DFT results

CdZn₂TeO₆ (R3)
functional: PBEsol
elastic stiffness coefficient c33: 202.3 GPa
elastic stiffness coefficient c44: 31.62 GPa
Poisson's ratio (Hill): 0.369
longitudinal sound velocity v_l (polycrystalline): 5.579 km s⁻¹
speed of sound (shear waves, polycrystal): 2.545 km s⁻¹
θ_D from elastic constants: 377.5 K

ordered Cd₀.₈Mg₀.₂Te (R3̄m)
functional: PBEsol
elastic stiffness coefficient c33: 79.33 GPa
elastic stiffness coefficient c44: 25.61 GPa
Poisson's ratio (Hill): 0.323
longitudinal sound velocity v_l (polycrystalline): 3.492 km s⁻¹
speed of sound (shear waves, polycrystal): 1.786 km s⁻¹
θ_D from elastic constants: 199.1 K